| Crystal | Space group | Case | Theory | Remark | Result |
|---|---|---|---|---|---|
| tetragonal Ge1 Ti2(001) surface | I4/mmm, tetragonal | 21.4 Å slab | LDA | - | density of states within about 0.2 eV of the Fermi level 1.128 states/eV per atom |
| rhombohedral perovskite potassium niobate | - | - | MVS | doubtful | hole mass (harmonic mean over directions) 1.667 m_e |
| Ca3TaN3 | Cmcm | - | BLYP | doubtful | hole mass (harmonic mean over directions) 0.616 m_e |
| rhombohedral Al3 V1 Zr2 | R$\bar{3}$m, rhombohedral | $\mathrm{Vac_{V}}^{0}$ defect, cell size N$_{atoms}$ = 24 | PBEsol+DMFT | - | largest lasting moment of a d shell in the paramagnet 0.806 μB; largest instantaneous moment of a d shell 2.105 μB |
| monoclinic Fe4 S4 Se3 Te1 | Cm, monoclinic | - | mBEEF | - | formation energy -0.32 eV per atom |
| α-lanthanum metaborate | - | $\mathrm{As_{O}}$ defect (site 1 of 3), 1 out of 36 | r2SCAN | - | net spin moment of the cell 1 μB; largest spin moment on one atom 0.279 μB |
| monoclinic Co1 Ge4 Pt7 | Pm, monoclinic | - | r2SCAN | doubtful: the cell and its end members may not have kept one structure | energy of mixing from Co2Ge and Pt2Ge in the Pnma structure 52.84 meV/atom |
| BaCuSi | P-6m2 | (11-20) surface, 6.2 Å film | LDA | doubtful: it includes the strain energy of another functional's geometry | surface energy 0.88 J/m² |